At the GLLB-SC level, lead tin sulfide (PbSn₃S₄) (#6) shows an effective mass of electrons of 0.23 m₀.

According to r²SCAN, a thin film exposing the (010) face of scandium rhodium selenide (Sc₇Rh₂Se₂) (about 14 Å thick, orientation given in the ordered crystal's axes, with ruthenium in place of the outermost rhodium) has a work function φ of 3.79 eV.